With r2SCAN+U, we obtain for CrSO4·3H2O in Cc, #9 a mean on site force constant (Cr) of 222 N/m, a mean on site force constant (H) of 254 N/m, a mean on site force constant (S) of 1223 N/m and a mean on site force constant (O) of 447 N/m.

With r2SCAN meta-GGA, we obtain for Ag6BiF12 in P-1 a rms displacement at 298 K (Ag, a) of 0.137 Å, a rms displacement at 298 K (Ag, b) of 0.139 Å, a rms displacement at 298 K (Ag, c) of 0.158 Å, a rms displacement at 298 K (Bi, a) of 0.112 Å, a rms displacement at 298 K (Bi, b) of 0.114 Å and a rms displacement at 298 K (Bi, c) of 0.127 Å.

With r2SCAN meta-GGA, we obtain for AgMoO3F in P21/m, #11 a highest phonon frequency of 1013 cm-1, a highest longitudinal phonon frequency at gamma of 1012 cm-1, a mean phonon frequency of 320 cm-1, a Debye temperature of the mean phonon frequency of 614 K, a widest phonon gap of 128 cm-1 and a zero point energy of 59.6 meV/atom.

Calculations on Ca4BiNTe in Cmcm, #63 with HSE06 with spin–orbit coupling yield a undoped conductivity over relaxation time (a, 600 K) of 0.00052 ×10¹⁸ per Ω m s, a undoped conductivity over relaxation time (a, 900 K) of 0.017 ×10¹⁸ per Ω m s, a undoped conductivity over relaxation time (b, 600 K) of 0.00041 ×10¹⁸ per Ω m s, a undoped conductivity over relaxation time (b, 900 K) of 0.012 ×10¹⁸ per Ω m s, a undoped conductivity over relaxation time (c, 600 K) of 0.00061 ×10¹⁸ per Ω m s and a undoped conductivity over relaxation time (c, 900 K) of 0.019 ×10¹⁸ per Ω m s.

With r2SCAN+U and HSE06, we obtain for Sr2Co(SeO3)2Cl2 in P21/c, #14 a strongest infrared line of 675 cm-1, a strongest infrared line's intensity of 1264 km/mol, a total infrared intensity of 5334 km/mol and a highest polar longitudinal frequency of 855 cm-1.

Calculations on orthorhombic germanium selenide with r2SCAN with spin–orbit coupling (remark: The undoped crystal's own electrons and holes change the coefficient by 10 μV/K or more up to 10¹⁸ per cm³ at 900 K, and the second set's often at heavier doping and lower temperature too. Those values hang on the gap, and on giving electrons and holes the same relaxation time. r2SCAN usually makes a gap too narrow. HSE06 gives these bands a gap of 1.34 eV) yield a undoped Seebeck coefficient (600 K) of -540 μV/K and a undoped Seebeck coefficient (900 K) of -365 μV/K.

With HSE06 with spin–orbit coupling, we obtain for holes in ZrW2O8 in P213 (remark: The holes are so heavy that they may hop rather than move in bands, which the calculation assumes) a Seebeck coefficient at 300 K (doping 1e+18 per cm³) of 756 μV/K, a Seebeck coefficient at 300 K (doping 1e+19 per cm³) of 558 μV/K, a Seebeck coefficient at 300 K (doping 1e+20 per cm³) of 360 μV/K and a Seebeck coefficient at 300 K (doping 1e+21 per cm³) of 165 μV/K.

Calculations on CaSO4 in P6222 with r2SCAN meta-GGA yield a mean phonon frequency (Ca) of 205 cm-1, a mean phonon frequency (S) of 693 cm-1 and a mean phonon frequency (O) of 508 cm-1.

Calculations on Cs2SiTeS2 in C2/m with r2SCAN+rVV10 (remark: has imaginary modes) yield a most imaginary phonon frequency of -12 cm-1, a highest phonon frequency of 583 cm-1 and a highest longitudinal phonon frequency at gamma of 581 cm-1.

Calculations on SrCu3Mn4O12 in Im-3, #204 with r2SCAN+U yield a nearest neighbours (Mn–O) of 1.92 Å, a nearest neighbours (Cu–O) of 1.94 Å and a nearest neighbours (Sr–O) of 2.58 Å.

With r2SCAN meta-GGA, we obtain for the Ba 3d core level of Ba4In2Te2S5 in P4/mbm, #127 (reference: barium, in space group 229) a binding energy from the valence band top of 779.32 eV, a binding energy shift of -1.18 eV, an initial state part of the shift of -2.54 eV and a screening part of the shift of 1.36 eV.

Calculations on B2 YbRh with r2SCAN meta-GGA (remark: without LO-TO splitting) yield a top optical phonon of 135 cm⁻¹.

With r2SCAN meta-GGA, we obtain for La2ZnPtO6 in P21/c a rms displacement along one axis (O, 0 K) of 5.8 pm, a rms displacement along one axis (O, 300 K) of 8.6 pm, a rms displacement along one axis (Zn, 0 K) of 4.0 pm, a rms displacement along one axis (Zn, 300 K) of 7.4 pm, a rms displacement along one axis (La, 0 K) of 3.4 pm and a rms displacement along one axis (La, 300 K) of 7.5 pm.

With r2SCAN with spin–orbit coupling, we obtain for negative charge carriers (e⁻) in β-rubidium oxalate a Seebeck coefficient at 900 K (doping 1e+18 per cm³) of -708 μV/K, a Seebeck coefficient at 900 K (doping 1e+19 per cm³) of -510 μV/K, a Seebeck coefficient at 900 K (doping 1e+20 per cm³) of -315 μV/K and a Seebeck coefficient at 900 K (doping 1e+21 per cm³) of -137 μV/K.

Calculations on SrZnCoF6 in P-31c with r2SCAN+U yield an isochoric specific heat at 298 K of 0.604 J/(g K).

Calculations on SmBS3 in Pna21, #33 with r2SCAN meta-GGA yield a strongest infrared line of 809 cm-1, a strongest infrared line's intensity of 558 km/mol, a total infrared intensity of 2620 km/mol and a highest polar longitudinal frequency of 897 cm-1.

Calculations on Zn7P10 in Fdd2 with r2SCAN meta-GGA yield a refractive indices for light polarised (along a) of 3.382, a refractive indices for light polarised (along b) of 3.563 and a refractive indices for light polarised (along c) of 3.459.

Calculations on the Mn 2p core level of G-phase MnAl12 (reference: ferromagnetic MnP, in space group 62) with r2SCAN meta-GGA yield a binding energy from the Fermi level of 638.37 eV, a binding energy shift of -0.33 eV, an initial state part of the shift of -0.44 eV and a screening part of the shift of 0.11 eV.

Calculations on Eu2BN2Br in R-3m, #166 with r2SCAN meta-GGA yield a rms displacement at 298 K (Eu, c) of 0.119 Å, a rms displacement at 298 K (Eu, perpendicular to c) of 0.098 Å, a rms displacement at 298 K (B, c) of 0.109 Å, a rms displacement at 298 K (B, perpendicular to c) of 0.102 Å, a rms displacement at 298 K (N, c) of 0.109 Å and a rms displacement at 298 K (N, perpendicular to c) of 0.115 Å.

With r2SCAN with spin–orbit coupling, we obtain for HgGeSe in Pmn21, #31 (remark: The undoped crystal's own electrons and holes change the coefficient by 10 μV/K or more up to 10¹⁹ per cm³ at 600 K and up to 10²⁰ at 900 K, and the second set's often at heavier doping and lower temperature too. Those values, of which some even have their sign reversed, hang on the gap, and on giving electrons and holes the same relaxation time. r2SCAN usually makes a gap too narrow. HSE06 gives these bands a gap of 0.45 eV) a undoped conductivity over relaxation time (a, 300 K) of 0.0029 ×10¹⁸ per Ω m s, a undoped conductivity over relaxation time (a, 600 K) of 0.31 ×10¹⁸ per Ω m s, a undoped conductivity over relaxation time (a, 900 K) of 1.9 ×10¹⁸ per Ω m s, a undoped conductivity over relaxation time (b, 300 K) of 0.0027 ×10¹⁸ per Ω m s, a undoped conductivity over relaxation time (b, 600 K) of 0.28 ×10¹⁸ per Ω m s and a undoped conductivity over relaxation time (b, 900 K) of 1.7 ×10¹⁸ per Ω m s.

With r2SCAN meta-GGA, we obtain for Lu2ZnO4 in C2/m, #12 an electronic permittivity of 3.88, an ionic permittivity of 10.6, a refractive index of 1.97, a birefringence of 0.063, a reflectance below the gap of 0.107 and an electronic polarisability of 10.9 Å³ per formula unit.

With r2SCAN meta-GGA, we obtain for ZnBe3Te4 in P-43m, #215 (T = 600 K) a frequency below which heat is carried (50%) of 53 cm-1 and a frequency below which heat is carried (90%) of 111 cm-1.

With r2SCAN meta-GGA, we obtain for Ga7AlSb8 in F-43m, #216 a band gap's slope at 300 K of -0.33 meV/K, a band gap's zero point shift of -45 meV, a band gap's shift at 300 K of -113 meV, a band gap's change from 0 to 300 K of -68 meV and a mean electronic permittivity of 14.40.

With r2SCAN meta-GGA, we obtain for SrMgGe in Pnma, #62 (T = 300 K) a lattice thermal conductivity of 3.2 W/(m K), an isotopically pure lattice thermal conductivity of 3.3 W/(m K), a lattice thermal conductivity in 100 nm grains of 2.4 W/(m K), a lattice thermal diffusivity of 2.1 mm²/s, an isochoric heat capacity of 1.53 MJ/(m³ K) and a heat capacity weighted anharmonic linewidth percent of frequency of 1.4.